crystal  space group  case  theory  largest eigenvalue of κ_lat (r2SCAN, phonon BTE, T = 300 K) [W/(m K)]  average lattice thermal conductivity κL at 300 K without isotope scattering (Boltzmann transport equation, r2SCAN) [W/(m K)]  four-phonon contribution to the total scattering rate of heat-carrying phonons at 300 K (BTE, r2SCAN) [%]  phonon mean free path at which the normalized cumulative κL reaches 0.5 (BTE with r2SCAN, T = 300 K) [nm]
Sm₂OSF₂  P6₃/m, hexagonal  temperature: 300  DFT (r2SCAN)  6.90  3.92  3  31.2
CsBeB₃N₄  P6₃/mmc, hexagonal  temperature: 300  DFT (r2SCAN)  24.12  18.36  10  18.3